{"formula": "Ru(0001) with one hcp-bound O atom per four top-layer Ru atoms (2×2 periodicity)", "case": "C atom (bonded to 2 H and 2 C; one of 2 alike) of intact adsorbed BuOH, θ = 0.99 nm⁻²", "xc": "r2SCAN+rVV10", "shortest C-H bond distance [angstrom]": 1.09, "longest C–H bond [angstrom]": 1.10, "bonded C–C distance [angstrom]": 1.52, "perpendicular height above the outermost heavy atom of the adsorbate-free substrate [angstrom]": 2.9}
{"formula": "a-Al2O3 functionalized with OH at 7.2 groups/nm²", "case": "C atom (bonded to 2 H and 2 C; one of 2 alike) of intact adsorbed BuOH, θ = 0.90 nm⁻²", "xc": "r2SCAN+rVV10", "remark": "one small patch, and a learned potential made the glass; the surface is metastable, as it has a lower form", "shortest C-H bond distance [angstrom]": 1.09, "longest C–H bond [angstrom]": 1.10, "shortest C–C bond [angstrom]": 1.52, "largest bonded C–C distance [angstrom]": 1.53, "perpendicular height above the outermost heavy atom of the adsorbate-free substrate [angstrom]": 0.9}
{"formula": "monoclinic HfO2(-111) hydroxylated to 2.3 bridged and 2.3 terminal OH groups/nm²", "case": "C atom (bonded to 2 H, C and Zn) of intact adsorbed ZnEt2, θ = 0.76 nm⁻²", "xc": "r2SCAN+rVV10", "shortest C-H bond distance [angstrom]": 1.10, "longest C–H bond [angstrom]": 1.11, "bonded C–C distance [angstrom]": 1.53, "bond distance R(C–Zn) [angstrom]": 1.99, "perpendicular height above the outermost heavy atom of the adsorbate-free substrate [angstrom]": 1.1}
{"formula": "amorphous SiO2 with 4.1 Si-CH3 per nm²", "case": "C atom (in a molecule with no bond to the surface; bonded to 3 H and N; one of 8 alike) of intact adsorbed Zr(NMe2)4, coverage 0.69 per nm²", "xc": "r2SCAN+rVV10", "remark": "one small patch, and a learned potential made the glass", "shortest C-H bond distance [angstrom]": 1.09, "longest C–H bond [angstrom]": 1.10, "bond distance R(C–N) [angstrom]": 1.45, "perpendicular height above the outermost heavy atom of the adsorbate-free substrate [angstrom]": 3.6}
{"formula": "pristine Mo(110)", "case": "C atom (in CH3; bonded to 3 H, and to 3 Mo of the surface; one of 2 alike) of the adsorbed product of the step AlMe2* → AlMe* + Me* (earlier: AlMe3 monomer dissociates at its bond to Me), θ = 0.89 nm⁻²", "xc": "r2SCAN+rVV10", "remark": "the product may have lower forms", "shortest C-H bond distance [angstrom]": 1.10, "longest C–H bond [angstrom]": 1.14, "shortest C(adsorbate)–Mo(surface) bond length [angstrom]": 2.28, "d_max(C–Mo_surf) [angstrom]": 2.43, "perpendicular height above the outermost heavy atom of the adsorbate-free substrate [angstrom]": 1.7}
{"formula": "bare NiAl (110) substrate", "case": "C atom (bonded to 3 H and Al, and to Al of the surface) of intact adsorbed AlMe3, θ = 1.08 nm⁻²", "xc": "r2SCAN+rVV10", "shortest C-H bond distance [angstrom]": 1.09, "longest C–H bond [angstrom]": 1.10, "bond distance R(C–Al) [angstrom]": 2.19, "interatomic distance of the C-Al bond (adsorbate to substrate) [angstrom]": 2.18, "perpendicular height above the outermost heavy atom of the adsorbate-free substrate [angstrom]": 2.5}
{"formula": "amorphous InGaZnO4 with 6.9 OH per nm²", "case": "C atom (bonded to 2 H, O and C; one of 4 alike) of intact adsorbed Si(OEt)4, coverage 0.86 per nm²", "xc": "r2SCAN+rVV10", "remark": "one small patch, and a learned potential made the glass; the surface is metastable, as it has a lower form; partly dissociated, with a bond stretched by over 18%; a bond of the surface opens", "shortest C-H bond distance [angstrom]": 1.09, "longest C–H bond [angstrom]": 1.10, "bond distance R(C–O) [angstrom]": 1.41, "bonded C–C distance [angstrom]": 1.52, "perpendicular height above the outermost heavy atom of the adsorbate-free substrate [angstrom]": 2.3}
{"formula": "bare RuAl (110) substrate", "case": "C atom (bonded to 3 H and Pt, and to Ru of the surface) of intact adsorbed Pt(MeCp)Me3, θ = 1.00 nm⁻²", "xc": "r2SCAN+rVV10", "remark": "partly dissociated, with a bond stretched by over 18%; at best metastable, as a reacted form is lower", "shortest C-H bond distance [angstrom]": 1.09, "longest C–H bond [angstrom]": 1.19, "bond distance R(C–Pt) [angstrom]": 2.09, "interatomic distance of the C-Ru bond (adsorbate to substrate) [angstrom]": 2.30, "perpendicular height above the outermost heavy atom of the adsorbate-free substrate [angstrom]": 2.5}
{"formula": "pristine Ir(111)", "case": "C atom (bonded to 2 H, C and S) of intact adsorbed EtSH, θ = 0.98 nm⁻²", "xc": "r2SCAN+rVV10", "shortest C-H bond distance [angstrom]": 1.09, "longest C–H bond [angstrom]": 1.10, "bonded C–C distance [angstrom]": 1.51, "bond distance R(C–S) [angstrom]": 1.84, "perpendicular height above the outermost heavy atom of the adsorbate-free substrate [angstrom]": 3.3}
{"formula": "bare InP (110) substrate", "case": "C atom (in C2H6Ga; bonded to 3 H and Ga; one of 2 alike) of reacted GaMe3 (split into C2H6Ga (on P) and CH3 (on In)), θ = 0.68 nm⁻²", "xc": "r2SCAN+rVV10", "remark": "other products may be lower", "shortest C-H bond distance [angstrom]": 1.09, "longest C–H bond [angstrom]": 1.10, "bond distance R(C–Ga) [angstrom]": 1.96, "perpendicular height above the outermost heavy atom of the adsorbate-free substrate [angstrom]": 1.7}
{"formula": "gaseous ethylene glycol", "case": "C atom (bonded to 2 H, O and C; one of 2 alike), isolated, in vacuum", "xc": "r2SCAN+rVV10", "shortest C-H bond distance [angstrom]": 1.09, "longest C–H bond [angstrom]": 1.10, "bond distance R(C–O) [angstrom]": 1.42, "bonded C–C distance [angstrom]": 1.51}
{"formula": "pristine Cu(111)", "case": "C atom (in C3H9GeO3; bonded to 3 H and O; one of 3 alike) of reacted Ge(OMe)4 (split into C3H9GeO3 (on Cu) and CH3O (on Cu)), θ = 1.14 nm⁻²", "xc": "r2SCAN+rVV10", "remark": "other products may be lower", "shortest C-H bond distance [angstrom]": 1.09, "longest C–H bond [angstrom]": 1.10, "bond distance R(C–O) [angstrom]": 1.42, "perpendicular height above the outermost heavy atom of the adsorbate-free substrate [angstrom]": 4.1}
{"formula": "AlN(0001) with 75% NH2 and 25% NH3 on the top-layer Al sites", "case": "C atom (bonded to 3 H and Al; one of 2 alike) of intact adsorbed AlMe2(OiPr), θ = 1.00 nm⁻²", "xc": "r2SCAN+rVV10", "remark": "the slab has an unscreened polarization field", "shortest C-H bond distance [angstrom]": 1.09, "longest C–H bond [angstrom]": 1.10, "bond distance R(C–Al) [angstrom]": 1.98, "perpendicular height above the outermost heavy atom of the adsorbate-free substrate [angstrom]": 2.9}
{"formula": "monoclinic ZrO2(-111) hydroxylated to 4.5 bridged OH groups/nm²", "case": "C atom (in C6H18N3Zr; bonded to 3 H and N; one of 6 alike) of the adsorbed product of the step O-H* + Zr(NMe2)4 → O-Zr(NMe2)3* + HNMe2, θ = 0.75 nm⁻²", "xc": "r2SCAN+rVV10", "remark": "the product may have lower forms", "shortest C-H bond distance [angstrom]": 1.09, "longest C–H bond [angstrom]": 1.10, "bond distance R(C–N) [angstrom]": 1.46, "perpendicular height above the outermost heavy atom of the adsorbate-free substrate [angstrom]": 1.7}
{"formula": "bare Si(100), with buckled dimers (p(2×2))", "case": "C atom (bonded to 3 H and N; C-N 1.48 Å; one of 5 alike) of intact adsorbed HfCp(NMe2)3, coverage 0.85 per nm²", "xc": "r2SCAN+rVV10", "remark": "partly dissociated, with a bond stretched by over 18%", "shortest C-H bond distance [angstrom]": 1.09, "longest C–H bond [angstrom]": 1.10, "perpendicular height above the outermost heavy atom of the adsorbate-free substrate [angstrom]": 1.5}
{"formula": "pristine Ta(110)", "case": "C atom (in C8H10O2Ru; bonded to 3 H and C; one of 2 alike) of the adsorbed product of the step Ru(dmbd)(CO)3 → Ru(dmbd)(CO)2* + CO* (dmbd = 2,3-dimethylbutadiene), θ = 0.81 nm⁻²", "xc": "r2SCAN+rVV10", "remark": "the product may have lower forms", "shortest C-H bond distance [angstrom]": 1.09, "longest C–H bond [angstrom]": 1.10, "bonded C–C distance [angstrom]": 1.50, "perpendicular height above the outermost heavy atom of the adsorbate-free substrate [angstrom]": 4.4}
{"formula": "hydroxylated wurtzite ZnO(0001) with a bridging OH density of 5.6 × 10¹⁴ cm⁻²", "case": "C atom (in C2H5O; bonded to 3 H and C) of reacted EtOH (split into C2H5O (on Zn) and H (on O)), θ = 0.92 nm⁻²", "xc": "r2SCAN+rVV10", "remark": "the slab has an unscreened polarization field; other products may be lower", "shortest C-H bond distance [angstrom]": 1.09, "longest C–H bond [angstrom]": 1.10, "bonded C–C distance [angstrom]": 1.52, "perpendicular height above the outermost heavy atom of the adsorbate-free substrate [angstrom]": 1.8}
{"formula": "bare TiN (100) substrate", "case": "C atom (bonded to 3 H and N; one of 6 alike) of intact adsorbed SiH(NMe2)3, θ = 0.86 nm⁻²", "xc": "r2SCAN+rVV10", "shortest C-H bond distance [angstrom]": 1.09, "longest C–H bond [angstrom]": 1.10, "bond distance R(C–N) [angstrom]": 1.47, "perpendicular height above the outermost heavy atom of the adsorbate-free substrate [angstrom]": 2.9}
{"formula": "Si3N4(0001) (β phase, NH2: 6.0 nm⁻², NH: 6.0 nm⁻²)", "case": "C atom (in C5H13O2Si; bonded to 3 H and O; 2.1 Å above the adsorbate-free surface's top heavy atom) of the adsorbed product of the step N-H* + Si(nPr)(OMe)3 → N-Si(nPr)(OMe)2* + MeOH, θ = 0.67 nm⁻²", "xc": "r2SCAN+rVV10", "remark": "the product may have lower forms", "shortest C-H bond distance [angstrom]": 1.09, "longest C–H bond [angstrom]": 1.10, "bond distance R(C–O) [angstrom]": 1.42}